Calculated properties

When ordered BeI1.5Cl0.5 (space group Cm) is calculated with r2SCAN+rVV10, the volume per atom is 32.2 A^3/atom.
We ran DFT (r2SCAN) on Ca2CoAuN (space group P4/mmm) and found that its maximum spin moment within an atomic sphere is 1.21 Bohr magnetons.
We ran hybrid DFT (HSE06) on Na2Lu3(TeO3)4I3 (space group P2/c) and found that its computed smallest direct gap is 3.24 eV, its computed Eg (with SOC) is 2.93 eV and its computed Eg^dir (with SOC) is 3.10 eV.
When Li2PaGeSe4 (space group P2/m) is calculated with DFT (r2SCAN), the Fermi-level DOS including spin-orbit effects is 0.22 per eV per atom.
When Na2PuZr2S6 (space group C2/m) is calculated with DFT (r2SCAN), the computed Eg (with SOC) is 0.00 eV.
We ran DFT (r2SCAN) on KSrScSi2O7 (space group P21/c) and found that its absolute value of eQV_zz/h at the strontium nucleus is 31.5 MHz, its highest-frequency Sr NQR line is 4.95 MHz, its Vzz(Sc) is -1.38 ×10²¹ V/m², its EFG asymmetry parameter η at the Sc site is 0.32, its absolute value of eQV_zz/h at the scandium nucleus is 7.33 MHz and its highest-frequency Sc NQR line is 1.56 MHz.
When HgGeSe (space group P21/m) is calculated with r2SCAN+rVV10, the real part of the dielectric function at 633 nm is 10 and the ε2 at 633 nm is 22.
We ran r2SCAN+rVV10 on Cu2MnGaTe4 (space group I-42m) and found that its normalized volume derivative of the magnetic moment, (V/M)(dM/dV) is 0.49 and its K is 54.5 GPa.
We ran r2SCAN shifted to the HSE06 gap on KAmNb4O12 (space group Amm2) and found that its n∞ is 2.15, its clamped-ion dielectric permittivity ε(∞) is 4.61, its index of refraction n for 589 nm light is 2.21, its optical birefringence (λ → ∞) is 0.051, its birefringence Δn at 589 nm is 0.066 and its direct absorption edge (α = 1 μm⁻¹) is 3.64 eV.
When RbSrIrH6 (space group F-43m) is calculated with DFT (r2SCAN), the elastic tensor component C11 is 61.8 GPa, the elastic tensor component C12 is 22.4 GPa and the elastic tensor component C44 is 14.6 GPa.
When Li4MnO4 (space group P-1) is calculated with hybrid DFT (HSE06), the computed energy band gap is 2.40 eV.
We ran DFT (r2SCAN) on Ti4Mn (space group I4/m) and found that its real part of the dielectric function at 633 nm is 8.8 and its ε2 at 633 nm is 26.
When CaSn(AsO4)2 (space group C2/m) is calculated with r2SCAN shifted to the HSE06 gap, the direct absorption edge (α = 1 μm⁻¹) is 4.85 eV, the computed absorption onset relative to the band gap is 0.53 eV, the direct absorption edge (α = 10 μm⁻¹) is 5.94 eV, the coefficient of direct absorption for 589 nm light is 0.00 per μm and the limiting efficiency of a 0.5-micrometre-thick solar cell based on the direct absorption spectrum is 0.0 %.
When X2-Y2SiO5 is calculated with DFT (r2SCAN), the occupation n_4d per Y atom is 1.1, the Y 4d-band center vs. VBM (occupied states) is -2.33 eV, the occupation n_3p per Si atom is 0.9, the Si 3p-band center vs. VBM (occupied states) is -3.79 eV, the occupation n_2p per O atom is 5.0 and the O 2p-band center vs. VBM (occupied states) is -1.96 eV.
When C32H22F10N2O6 (space group P-1) is calculated with r2SCAN+rVV10 shifted to the HSE06 gap, the direct absorption edge (α = 1 μm⁻¹) is 3.57 eV, the computed absorption onset relative to the band gap is 0.04 eV, the direct absorption edge (α = 10 μm⁻¹) is 3.57 eV, the coefficient of direct absorption for 589 nm light is 0.00 per μm and the limiting efficiency of a 0.5-micrometre-thick solar cell based on the direct absorption spectrum is 0.9 %.
We ran hybrid DFT (HSE06) on Cs2AgGdCl6 (space group Fm-3m) and found that its computed energy band gap is 5.25 eV.